Ge on the Al site at the 180° domain boundary on the (213̄0) plane in wurtzite AlN, IDB* wall with one kink per 2.5 unit cells, moving by kink propagation, q = +1, wall area per defect 82 Å²; r2SCAN+rVV10; shortest bond of Ge (at its best place at the wall) 1.85 Å; Bader charge of Ge (at its best place at the wall) 2.11 e; shortest bond of Ge (in its preferred domain) 1.87 Å; Bader charge of Ge (in its preferred domain) 2.08 e